Formula & Symmetry & System & Theory & Remark & Net spin on the atom (in its Voronoi cell) [electrons] \\
\hline
baddeleyite-type HfO$_2$ & - & F-F pair (F$_{\mathrm{O}}$–F$_{\mathrm{i}}$), charge +1, spin 1/2, on the O site with 3 Hf at a mean 2.08 Å, about C1 symmetry, nucleus: Hf with 6 O at 2.04 to 2.22 Å and 2 F at 2.22 to 2.43 Å, 2.21 Å from the atom with the most spin & PBEsol on HSE06 geometries & a lower, rearranged state exists & -0.001 \\
beta-Si$_3$N$_4$ & P6$_3$/m, No. 176 & Ge-on-N substitution (Ge$_{\mathrm{N}}$), charge -2, spin 1/2, on the N site with 3 Si at a mean 1.74 Å, about Cs symmetry, nucleus: Si with 3 N at 1.77 to 1.83 Å and 1 Ge at 2.19 Å, with the most spin & r²SCAN on HSE06 geometries & this charge is never the stable one & 0.315 \\
diamond cubic Si & Fd$\bar{3}$m, No. 227 & Sb-Si pair (Sb$_{\mathrm{Si}}$–Si$_{\mathrm{i}}$), charge 0, spin 1/2, about Cs symmetry, nucleus: Si with 3 Si at 2.30 to 2.34 Å and 1 Sb at 2.45 Å, part of the defect, 2.45 Å from the atom with the most spin & r²SCAN on HSE06 geometries & - & 0.005 \\
4H-SiC & P63mc & W on Si's site, 4H polytype, charge +1, spin 1/2, on the quasi-cubic site of Si, about Cs symmetry, nucleus: W with 4 C at 1.98 to 2.01 Å, part of the defect and with the most spin & r²SCAN on HSE06 geometries & - & 0.684 \\
low quartz (SiO$_2$) & - & As-F pair (As$_{\mathrm{Si}}$–F$_{\mathrm{O}}$), charge -1, spin 1/2, about C1 symmetry, nucleus: Si with 4 O at 1.60 to 1.63 Å, 3.0 Å from the atom with the most spin & PBEsol on HSE06 geometries & this charge is never the stable one & 0.003 \\